| Compound | Symmetry | Method | Result |
|---|---|---|---|
| monoclinic NbO$_{5}$P | Cc, No. 9 | DFT (r2SCAN) | net magnetic moment 0.00 μB per atom |
| rhombohedral MgRbI$_{3}$ | R-3, No. 148 | r2SCAN+rVV10 | density 3.92 g/cm³; cohesive energy 2.76 eV/atom |
| trigonal ThLi$_{2}$N$_{2}$ | P-3m1, No. 164 | DFT (r2SCAN) | hole mass in the heaviest direction 0.92 mₑ; holes' distance to the next band at their edge 1.12 eV; electrons' least distance to the next band, among the states near their edge 1.45 eV; holes' least distance to the next band, among the states near their edge 0.78 eV |
| orthorhombic SnCu$_{2}$SrSe$_{4}$ | Ama2, No. 40 | hybrid DFT (HSE06) | theoretical band gap 1.47 eV |